Computed values

r2SCAN on r2SCAN+rVV10 geometries run on (0001) face of ruthenium with 25% of its hcp hollows filled by oxygen in a 2×2 superstructure, Ru atom (in O2Ru; bonded to 2 O, and to 2 Ru of the surface) of reacted RuO4 (split into O2Ru (on Ru) and 2 × O (on Ru)), coverage 0.99 per nm² (remark: other products may be lower) finished: ground-state q_Bader(Ru) = 1.15 e, final-state Bader charge of Ru, including the core-hole charge = 0.77 e, Bader electrons gained by the adsorbate upon core-hole creation (overestimates the charge transfer) = 1.16
r2SCAN on r2SCAN+rVV10 geometries run on clean (110) surface of RuAl, surface Ru atom (bonded to 6 Al and 4 Ru, and to Cl of the adsorbate; 0.1 Å above the adsorbate-free surface's top heavy atom; one of 2 alike) beside intact adsorbed SiHCl3, coverage 1.00 per nm² (remark: at best metastable, as a reacted form is lower) finished: ground-state q_Bader(Ru) = -1.65 e, final-state Bader charge of Ru, including the core-hole charge = -1.48 e